Calculated properties

- AlIrPdZr (No. 216): DFT (r2SCAN) N(E$_{F}$) 0.50 per eV per atom
- Pt$_{3}$Rb$_{2}$Se$_{6}$U (No. 69): r2SCAN+rVV10 average QTAIM charge of Rb 0.83 e, average QTAIM charge of Pt -0.08 e, average QTAIM charge of U 1.96 e, average QTAIM charge of Se -0.56 e
- Fe$_{2}$Ti$_{3}$ (No. 123): DFT (r2SCAN) reflectivity (450 nm) 57 %, reflectivity (550 nm) 58 %, reflectivity (633 nm) 57 %, reflectivity (650 nm) 56 %
- Ra4CaU3O12 (C2/m): r2SCAN+U shifted to the HSE06 gap n(0) 2.05, high-frequency dielectric constant 4.20, refractive index at 589 nm 2.36, Δn (long-wavelength limit) 0.065, 589 nm birefringence 0.485, photon energy hν at the 1 per micron onset of direct absorption 2.05 eV